First-principles data

Within r²SCAN, Sc₆Sb₅Se [C2/m, monoclinic] is found to have a bulk modulus B of 72 GPa.
Within a hydrogen-like model (on r2SCAN+rVV10's band mass), a zinc interstitial defect (Znᵢ) in CdI2-type SiS₂ (remark: a hydrogen-like estimate) is found to have a donor depth below Ec of 0.06 eV and a depth of the defect's deepest level from the nearer band edge of 0.23 eV.
Within HSE, Ba₂Cu(AsO₄)₂ [C2/m, monoclinic] is found to have a calculated minimum direct energy gap of 4.26 eV, a density of 4.53 g/cm3 and a decomposition energy (negative if stable) of -24 meV atom⁻¹.
Sr₂ZnN₂ [I4/mmm, tetragonal] was studied in r2SCAN+rVV10, where its enthalpy of formation equals -0.8 eV/atom.
A (101̄0) slab of ReB2-type WB₂ [P6₃/mmc, hexagonal] was studied in r²SCAN, where its workfunction equals 4.3 eV.
Bi3InS6 [P21/m] was studied in r2SCAN+rVV10, where its density equals 6.33 g/cm3, its decomposition energy (negative if stable) equals 45 meV atom⁻¹ and its cohesive energy per atom equals 3.35 eV/atom.
A (001) slab of YIr₂Si₂ [I4/mmm, tetragonal] was studied in GGA-PBEsol, where its surface energy equals 1.8 J/m².
Within r²SCAN, CuTi16Sn3O40 [P1] is found to have a density of 4.73 g/cm3, a decomposition energy (negative if stable) of 52 meV atom⁻¹, a cohesive energy per atom of 6.29 eV/atom and a density of states at the Fermi level of 0.11 per eV per atom.
A (201) slab of Ni₃ZnB₂ [C2/m, monoclinic] (spin polarisation off) was studied in r²SCAN, where its surface energy equals 2.0 J/m².
orthorhombic perovskite LaInO₃ was studied in r²SCAN, where its shear modulus μ equals 63 GPa and its tensile modulus equals 167 GPa.
Within HSE, Mg₂CdO₃ [P3̄m1, trigonal] is found to have a calculated minimum direct energy gap of 3.85 eV.
LiTaO2 [P63/mmc] was studied in HSE, where its calculated minimum direct energy gap equals 2.72 eV and its calculated Eg (with SOC) equals 2.48 eV.